| Formula | System | Theory | Remark | Vacuum level difference between the polar faces (positive minus negative) [eV] |
|---|---|---|---|---|
| a free-standing (001) film of 8 cation layers cut from polar orthorhombic (Pca21) ZrO2 | polar axis c, 1×2 cell, with 1 × (O²⁻ added on the positive face and O²⁻ taken off on the negative face) per 53 Å² cell | r2SCAN on r2SCAN+rVV10 geometries | not checked against measurements | -0.42 |